With r2SCAN, we obtain for tin substituting for antimony (site 2 of 3) in Al₆AsSb₅ (C2) (1-in-20 replacement) a lattice constant a of 13.62 Å, a lattice constant b of 6.106 Å, a lattice constant c of 8.599 Å, a mean distance from the doped site to its 4 nearest neighbours of 2.649 Å and a change in volume per atom of 0.096 %.